DFT results

We ran DFT-r2SCAN on Mn substituting for W (next to 8 W) in NbW3Mo2 (P4/mmm) (1 in 12) and found that its mean density of states in a window of roughly ±0.4 eV centred on E_F is 0.499 states/eV per atom, its spin polarization P close to the Fermi level is 12.86 %, its net spin magnetic moment per cell is 2.876 μ_B and its highest spin magnetic moment among all atomic sites is 3.222 μ_B.
When Ag4Te3SeS2 (Cm, No. 8) is calculated with PET-OMat-S (machine-learned potential), the K_0 is 41 GPa.
When Sn2AsTe (R3m) is calculated with DFT-PBEsol (remark: without LO-TO splitting), the ω_max(Γ) is 151 cm-1.
When Au3TaSe2S2 (Cmm2, No. 35) is calculated with DFT (LDA) (remark: doubtful: it includes the strain energy of another functional's geometry), the Au3TaSe4–Au3TaS4 mixing energy (P-43m endmembers as reference) is -5.330 meV per atom.